DFT results

According to DFT-PBE, ordered SrHf0.5Zr0.5O3 [Fm-3m] has a formation energy from the elements of -3.3 eV atom⁻¹.
At the DFT-PBE level, Rh2O3(II)-type In2O3 shows a formation energy from the elements of -1.5 eV atom⁻¹. Experiment gives In2O3 (Ia-3) a formation enthalpy of -930.9 kJ/mol (298 K).
At the DFT (LDA) level, rock-salt HfN (remark: doubtful: it includes the strain energy of another functional's geometry) shows a formation energy from the elements of -2.2 eV atom⁻¹. Measurements on it find a formation enthalpy of -88.24 kcal/mol, or -1.913 eV/atom (cubic).
At the DFT (r2SCAN) level, SnTeO4 [Cmmm] (remark: doubtful: it includes the strain energy of another functional's geometry) shows a formation energy from the elements of -1.3 eV atom⁻¹.